{"formula": "rhombohedral Na3Ce3PaS8", "sg": "R-3m", "xc": "r2SCAN+rVV10", "S 3p electron count per atom (filled states)": 4.7, "band center ε_3p − E_VBM of occupied S states [eV]": -3.51}
{"formula": "tetragonal MgRhPt2", "sg": "P4/mmm", "xc": "r²SCAN", "dNN(Mg–Rh) [Å]": 2.75, "minimum Pt–Pt interatomic distance [Å]": 2.75}
{"formula": "tetragonal Ti4AgIn3", "sg": "I4/mmm", "xc": "r²SCAN", "optical reflectivity R at 450 nm [%]": 48, "optical reflectivity R at 550 nm [%]": 50, "optical reflectivity R at 633 nm [%]": 53, "optical reflectivity R at 650 nm [%]": 53}
{"formula": "monoclinic HfV2Ni4As4", "sg": "Pm", "xc": "r²SCAN", "Hf 5d electron count per atom (filled states)": 3.2, "DOS-weighted average of E − EF over occupied Hf 5d states [eV]": -3.42, "V 3d electron count per atom (filled states)": 4.0, "DOS-weighted average of E − EF over occupied V 3d states [eV]": -1.91, "Ni 3d electron count per atom (filled states)": 8.9, "DOS-weighted average of E − EF over occupied Ni 3d states [eV]": -2.39}
{"formula": "tetragonal Nb2AuSn", "sg": "P4/mmm", "xc": "r²SCAN", "real part of the dielectric function at 633 nm": -1.1, "dielectric loss factor ε″ at 633 nm wavelength": 18}
{"formula": "trigonal Tm2O2Se (thulium oxyselenide)", "sg": "P-3m1", "xc": "r²SCAN", "splitting of the top two valence bands [eV]": 0.00}
{"formula": "cubic Sc3SiN", "sg": "Pm-3m", "xc": "r²SCAN", "bulk modulus K [GPa]": 125}
{"formula": "rhombohedral Ba6Lu2Mo3O18", "sg": "R-3m", "xc": "r²SCAN", "average QTAIM charge of Ba [e]": 1.61, "average QTAIM charge of Lu [e]": 2.17, "average QTAIM charge of Mo [e]": 2.85, "average QTAIM charge of O [e]": -1.25}
{"formula": "fluorite-type PtSn2", "sg": "Fm-3m", "xc": "r²SCAN", "remark": "metallic, and in good metals electrons carry most of the heat", "Wiedemann–Franz electronic thermal conductivity at room temperature [W/m·K]": 63, "K/G": 3.72, "speed of longitudinal sound waves [km s⁻¹]": 3.69, "shear-wave speed cs [km s⁻¹]": 1.64, "average sound speed v_avg [km s⁻¹]": 1.85, "ΘD [K]": 195, "minimum lattice contribution to the thermal conductivity [W/m·K]": 0.48}
{"formula": "orthorhombic Cs2PdPo2", "sg": "Immm", "xc": "r2SCAN + SOC", "spin splitting ΔEVB [meV]": 0.00, "spin-splitting parameter α of the valence band [eV Å]": 0.00, "conduction-electron spin splitting [meV]": 0.00, "SOC-induced spin-splitting parameter α (conduction band) [eV Å]": 0.00}
{"formula": "tetragonal Fe2CoPtN", "sg": "P4/mmm", "xc": "r²SCAN", "electric field gradient (EFG) Vzz at iron nuclei [×10²¹ V/m²]": -3.68, "EFG asymmetry parameter η at the Fe site": 0.55, "electric field gradient (EFG) Vzz at cobalt nuclei [×10²¹ V/m²]": -2.85, "EFG asymmetry parameter η at the Co site": 0.00, "Co quadrupolar coupling constant CQ (absolute value) [MHz]": 28.9, "highest nuclear quadrupole resonance frequency of cobalt [MHz]": 6.20}
{"formula": "monoclinic MnIBr4", "sg": "C2/c", "xc": "r2SCAN+U+rVV10", "Fermi-level DOS projected onto Mn 3d orbitals (per eV per Mn atom)": 0.31, "Fermi-level DOS projected onto I 5p orbitals (per eV per I atom)": 0.53, "Fermi-level DOS projected onto Br 4p orbitals (per eV per Br atom)": 0.35}